First-principles data

compound; symmetry; functional; mixing enthalpy (reference states: As and P, both in space group R-3m) [meV/atom]; modulus of rigidity (Hill average) [GPa]; Young's modulus (Voigt–Reuss–Hill average) [GPa]; Voigt-Reuss-Hill Poisson ratio ν_VRH
AsP; #160; LDA; 49.11; 56.28; 132.6; 0.178